Computed values

## Bi4AgNd2Li (P-4m2)
PET-OMat-S (machine-learned potential) results
B0: 49 GPa

## HfZrPb2O6 (Pmm2)
r2SCAN results
computed band gap: 2.63 eV